Crystal; Symmetry; Case; Theory; Remark; ⁶⁷Zn Fermi contact parameter a [MHz]; ⁶⁷Zn anisotropic hyperfine constant b (A∥ = a + 2b) [MHz]
ZnO; -; N_i center, charge +2, spin 1/2, about Cs symmetry, nucleus: Zn with 3 O at 1.89 to 1.96 Å and 1 N at 1.97 Å, 1.97 Å from the atom with the most spin; HSE06 hybrid DFT; "this charge is never the stable one; the isotropic part lacks core polarization"; -13.6; 0.70
InGaZnO4; P2/m; vacancy of Zn, Ga and Zn ordered in rows, charge +1, spin 1/2, about C1 symmetry, nucleus: Zn with 5 O at 1.95 to 2.21 Å, 2.87 Å from the atom with the most spin; r²SCAN on HSE06 geometries; "the state is in doubt; the isotropic part lacks core polarization"; -1.62; 1.78